Simulation summary

| Compound | Symmetry | Method | Energy of formation [eV/atom] |
|---|---|---|---|
| AlVSe4 | I-4 | PET-OMat-S (machine-learned potential) | -0.57 |